We ran DFT (PBE) on a 2D form of ordered In0.5Ga0.5NbS2Se2 (same cell size and shape as ScInNb2S4Se4) and found that its mean distance to the nearest neighbour is 2.452 Å, its height between the outermost atoms is 3.240 Å and its mean distance from the Ga site to its 6 nearest neighbours is 2.663 Å. We ran DFT (PBEsol) on ordered Ga0.75Al0.25As (Pm) (+2% (001) biaxial strain, out-of-plane dimension fixed) and found that its mean distance to the nearest neighbour is 2.489 Å, its shortest distance from Ga to its first shell of neighbours is 2.488 Å and its longest distance from Ga to its first shell of neighbours is 2.502 Å. We ran DFT (PBEsol) on Ir2Pd3 (Immm) (+2.4% shear strain between [001] and [100]) and found that its mean distance to the nearest neighbour is 2.676 Å, its shortest distance from Ir to its first shell of neighbours is 2.635 Å and its longest distance from Ir to its first shell of neighbours is 2.762 Å. When Ge2C (P3m1) (same cell size and shape as Si2C) is calculated with DFT (PBEsol), the mean distance to the nearest neighbour is 1.982 Å and the mean distance from the Ge site to its first shell of neighbours is 2.099 Å.